r2SCAN+SOC gives Ir2Nb [#139] a ΔE_f of -0.22 eV per atom.
In the lab, CdSiAs2 (I-42d) shows a band gap of 1.55 eV (chalcopyrite, 298 K, direct). DD-r2SCANH predicts that chalcopyrite CdSiAs2 [#122] has a computed E_g of 1.40 eV.
rVV10 gives GeSb2S4 [#166] ((0001) biaxial strain, ε = -2%) a mean atomic volume of 23.5 Å³/atom.
rVV10 predicts that VTaHf2S4Se4 [#12] has a mean atomic volume of 22.6 Å³/atom.
DFT (PBEsol) gives ZrZnO3 [#148] a mean atomic volume of 11.5 Å³/atom.
PET-OMAD-S (machine-learned potential) predicts that Sn3PbTe4 [Pm-3m] has a ΔE_f of -0.31 eV per atom.
DFT (r2SCAN) predicts that ordered Si0.5Ge0.125Sn0.375 [#25] has a d_max from Ge to its first coordination shell of 2.604 Å.
DFT (r2SCAN) predicts that La3Y3Bi3TeSe2 [Cm] has a ΔE_f of -1.59 eV per atom.